Within r2SCAN+rVV10 shifted to the HSE06 gap, C12H4B2Br2Cl4 (space group C2/c, monoclinic) is found to have a refractive index along the b axis at 589 nm of 1.87, a refractive index at 589 nm at 21° to the c axis of 2.23 and a n(589 nm) at 34° from the a axis of 2.32.
Within r2SCAN shifted to the HSE06 gap, KH3PO3F (space group P2_1/c, monoclinic) is found to have a refractive index along the b axis at 589 nm of 1.47, a refractive index approximately perpendicular to (001) at a wavelength of 589 nm of 1.48 and a n(589 nm) at 5° from the a axis of 1.49.